- BaAl$_{4}$O$_{7}$ in C2/c, (10-1) face: r2SCAN surface energy σ 1.36 J m-2
- Ge3C6O6N2H14 in P21212: G0W0 with spin-orbit coupling calculated energy gap 6.83 eV
- Nb$_{3}$B$_{2}$ in P4/mbm, (211) face: r2SCAN surface energy σ 3.13 J m-2
- Li$_{4}$Mn$_{3}$O$_{8}$ in C2/m: derived from the RPA on the spins' coupling (on r²SCAN+U's orbitals) (remark: too small to rank the orders) energy gain of the best antiparallel spin arrangement over parallel alignment in the random phase approximation 2 meV per magnetic atom
- tetragonal CsN3 in I4/mcm: HSE06 calculated E$_{g}$^dir 5.49 eV
- Zr5CdPb3 in P63/mcm: r2SCAN volume per atom 22.7 Å3/atom
- SmHI2 in P63/mmc: rev-vdW-DF2 (remark: 4f levels left out) EA of an isolated monolayer 3.057 eV
- BaB2Se6 in Cmce: HSE06+D3 E$_{form}$ -0.70 eV atom⁻¹
- LiBeBO$_{3}$ in P-1: HSE06 calculated E$_{g}$^dir 8.30 eV
- Ti6PtIn in Pm-3, (221) surface: r2SCAN surface energy σ 1.99 J m-2
- FeNbTe2 in P21/c: r²SCAN+rVV10 (remark: the magnetic order is undecided) magnetic moment 0.50 μB/atom
- LiSrPO$_{4}$ in P6$_{1}$: r2SCAN volume per atom 12.7 Å3/atom
- Rb3Ga2As2 in Immm, (001) surface: r2SCAN surface energy σ 0.17 J m-2
- RuB$_{4}$ in Pmmn: derived from VASP (r²SCAN) and from the RPA on formation and cohesion (on r²SCAN's orbitals) RPA–DFT formation energy discrepancy 0.04 eV atom⁻¹
- Y$_{3}$VO$_{6}$ in Cmc2$_{1}$: HSE06 (remark: the magnetic order is undecided) magnetic moment 0.20 μB/atom
- Sc$_{4}$Pd$_{7}$Ge$_{6}$ in Im-3m, (211) face: r2SCAN surface energy σ 1.41 J m-2
- GaAlSb2 in R3m: HSE06 calculated energy gap 0.99 eV
- NaTl$_{2}$ScF$_{6}$ in Fm-3m: HSE06 calculated E$_{g}$^dir 5.72 eV
- Ba$_{2}$RhO$_{4}$ in I4/mmm: r2SCAN (remark: the magnetic order is undecided) magnetic moment 0.16 μB/atom
- Sr$_{5}$Bi$_{2}$Se$_{2}$S$_{6}$ in P-3m1: AMSET (on r²SCAN's bands) electron mobility in the cell 28.8 cm²/Vs, hole mobility (μ$_{h}$) of the cell's absorber 14.1 cm²/Vs
- Sc$_{2}$SiSe in Cmcm: r²SCAN+rVV10 volume per atom 19.0 Å3/atom
- ZnBeSn$_{2}$N$_{4}$ in I-4: r2SCAN rigidity modulus 83 GPa, tensile modulus 213 GPa
- Y$_{3}$AlO$_{6}$ in Cmc2$_{1}$: diffusion Monte Carlo on cohesion (with LDA's fixed nodes) E$_{coh}$ (DMC) 7.18 eV atom⁻¹
- Mn$_{2}$TiO$_{6}$ in P-31m: r2SCAN maximum local magnetic moment 2.41 μ_B, magnetization 0.00 T, energy of the lowest non-ferromagnetic order relative to the ferromagnetic state -20 meV per magnetic atom
- LuNiGa in Pnma, (101) face, spin polarisation off: r2SCAN work function Φ 3.29 eV
- PbP$_{2}$S$_{6}$ in R3: HSE06, with r²SCAN's spin-orbit correction calculated absorber band gap in the cell 1.05 eV
- Pm$_{3}$Nb$_{2}$N$_{6}$ in I4/mmm: r2SCAN volume per atom 14.5 Å3/atom
- ScPtGa in Pnma: r2SCAN E$_{form}$ -1.15 eV atom⁻¹
- Ni$_{4}$GeB in C2/c, (010) face, spin polarisation off: r2SCAN surface energy σ 1.43 J m-2
- TaNbO4 in C2/m: G0W0@r²SCAN, before the exciton calculated E$_{g}$ (G0W0, no excitonic correction) 0.82 eV
- InTe in Fm-3m, spin polarisation off: r²SCAN+rVV10 rigidity modulus 15.6 GPa, tensile modulus 42.3 GPa
- MnP4O12 in Pbcn: r²SCAN+U volume per atom 13.3 Å3/atom